Calculated properties

When an O dangling bond (backed by one Al and one H) with Cl in place of the O near the interface of amorphous Al2O3 on monolayer WSe2 (0.8 Å into the amorphous Al2O3 from interface 2) is calculated with r²SCAN+rVV10 (remark: one site in one model; not checked against measurements), the passivation reaction energy (negative if exothermic) exchanging atoms with Cl2 molecules and O2 molecules (Fermi level at mid-gap of monolayer WSe2) is 0.99 eV.